Computed values

r²SCAN+rVV10 run on hydroxylated m-HfO2(-111) (2.3 terminal OH and 2.3 μ-OH per nm²), band of the Hf-F stretch of F bonded to Hf and W (mixed with the antisymmetric W-F stretch of F bonded to Hf and W; skeletal bend at W bonded to five F and two O; the lower in wavenumber of 2 such; one mode per cell) at the reacting site after the step O-H* + WF6 → O-WF5* + HF, cell area 1.3 nm² (remark: such values missed their lab check in r2SCAN+rVV10; other bonds also changed, which the equation doesn't show; the product may have lower forms) finished: harmonic wavenumber = 450 cm-1, harmonic wavenumber with D in place of H = 450 cm-1
r²SCAN+rVV10 on rescaled r²SCAN geometries run on tantalum (space group P42/mnm), He_i, alternative low-energy site, He coordinated by 4 Ta, 1.88 Å from the nearest ideal Ta position (remark: not checked against measurements) finished: relative energy (above r2SCAN's most stable site, which has He next to 4 Ta; without zero-point energy) = 0.25 eV
r²SCAN+rVV10 run on a shorted capacitor of tetragonal (P4mm) BaTiO3 (001) between V(001) electrodes, 17 cation planes thick, ending in BaO, bcc V strained to fit the film, started as one domain, polarity named as it started (remark: not checked against measurements; the electrode is strained by up to 5.9%; the film split into two opposed domains, so its polarization and field are only means; carriers spilled into the film in r2SCAN+rVV10, so barriers and fields reflect a pinned band edge, not the interface) finished: out-of-plane zero-field polarization of the structure in the film's middle = 5.6 μC/cm²
DFT (r2SCAN) run on zinc-blende indium phosphide, V_P-Si_In complex, charge 0, Cs symmetry, local vibrational mode: the 4th highest of 6, in a phonon gap finished: share of the mode's kinetic energy (on a nearby In, the 3rd highest in share of 3 such) = 0.04, angle of the motion from a ⟨111⟩ direction (for the defect's Si) = 7 degrees
r²SCAN+rVV10 run on Sr single atom on pristine 1H-phase MoS2 monolayer, free-standing, at the preferred binding site finished: distance from the sheet's mid-plane = 3.72 Å, Bader charge of Sr = 1.26 e, shortest Sr-S distance = 2.86 Å
rev-vdW-DF2 run on C adatom on Si-terminated NiSi2(111) at an Si precoverage of 15.6 nm⁻², surface cell area 1.15 nm² (remark: this method missed its lab check on clean surfaces; the surface itself rearranges; an adsorbed state may be short-lived) finished: formation energy (against CH4(g) and H2(g)) = 2.98 eV, change in adsorption energy from the clean surface (positive if weaker) = -0.20 eV
PBEsol ΔSCF on r²SCAN geometries run on ordered Hf0.5Zr0.5O2 (space group Pc), Sc_Hf-N_O complex, polar orthorhombic phase, Hf and Zr in alternate (001) planes, charge 0, on the O site with 2 Hf at 2.04 to 2.13 Å and 1 Zr at 2.17 Å, atom: N with 1 O at 1.52 Å, 1 Hf at 2.13 Å, 1 Sc at 2.21 Å and 2 Zr at 2.25 to 2.84 Å, part of the defect (remark: such values missed their lab check) finished: core-level N 1s binding-energy shift (relative to N on O's site at charge -1) = 2.21 eV
HSE06 on r²SCAN+rVV10 geometries run on tetragonal (P42/nmc) HfO2 with Sc on 6.25% of the cation sites and compensating vacancies on 1.56% of the O sites, clamped to the polar phase's (001) plane at -1% biaxial strain, in its own lowest orientation, one quasi-random Hf30Sc2O63 cell (remark: not checked against measurements) finished: highest filled level relative to the polar Pca21 film's (aligned at the anions) = -0.10 eV, lowest empty level relative to the polar Pca21 film's (aligned at the anions) = 0.62 eV
r²SCAN+rVV10 run on ferroelectric o-phase (Pca21) ZrO2 (001) layer between two grounded Ti-terminated TiN (111) contacts, 8 cation planes thick, rock-salt TiN strained to fit the film, abrupt single-domain model, polarization counted from cubic fluorite, with 1/2 O added for each outermost cation at its top interface, polarized away from the top interface, at the interface that the polarization points toward (remark: not checked against measurements; the film reconstructed here) finished: areal density of contacts from the film's O to the electrode's Ti = 22.5 per nm², shortest length of contacts from the film's O to the electrode's Ti = 2.01 Å, mean length of contacts from the film's O to the electrode's Ti = 2.15 Å, areal density of contacts from the film's Zr to the electrode's Ti = 22.5 per nm², shortest length of contacts from the film's Zr to the electrode's Ti = 2.74 Å, mean length of contacts from the film's Zr to the electrode's Ti = 3.20 Å
binary-encounter-Bethe (BEB) theory on G0W0 levels//ωB97X-D3(BJ) run on gaseous GeCl2(NEtMe), name: dichloro(ethylmethylamido)germanium (remark: this method missed its lab check) finished: peak total electron-impact ionization cross section = 21.5 Å²
r²SCAN+rVV10 run on β-Si3N4(0001) with surface densities of 6.0 NH2/nm² and 6.0 NH/nm², etch step (*N)2SiF2 + HF(g) + H2O(g) → (*N)SiF3 + *NH + H2O(g) (HF breaking the Si-N back bond, with H2O as the proton's relay; once the site has reacted with 1 HF; the site also has a dative bond to *NH2), 1.50 nm² surface cell (remark: a proton is already shared or passed in the adsorbed state) finished: zero-point correction to the co-adsorption energy of both molecules before reaction = 0.16 eV
binary-encounter-Bethe (BEB) theory on G0W0 levels//ωB97X-D3(BJ) run on gaseous SnMe(OMe)3, name: trimethoxo(methyl)tin (remark: not checked against measurements) finished: electron-impact ionization rate coefficient (Maxwellian electrons, kT = 2 eV) = 3.9e-16 m³/s, electron-impact ionization rate coefficient (Maxwellian electrons, kT = 3 eV) = 3.5e-15 m³/s, electron-impact ionization rate coefficient (Maxwellian electrons, kT = 5 eV) = 2.5e-14 m³/s, electron-impact ionization rate coefficient (Maxwellian electrons, kT = 10 eV) = 1.4e-13 m³/s